First-principles data

Si dangling bond (backed by three Si) with added S near the interface of SiO2 on Si0.75Ge0.25(001) strained to Si, 0.8 Å from interface 2 on the Si$_{0.75}$Ge$_{0.25}$ side
functional: HISS
remark: one site in one model; the site was built around H, so may be tight; a lower structure may be missing; the passivant also bonds to other atoms; its depth differs with its charge; not checked against measurements
energy required to remove the S atom to a free neutral atom at fixed defect charge -1: 3.24 eV